First-principles data

Formula  Symmetry  System  Method  Surface energy [J/m²]
tetragonal Ni3PdFe2Mn2(110) slab  P4/mmm  film 9.3 angstroms in thickness  r2SCAN  2.0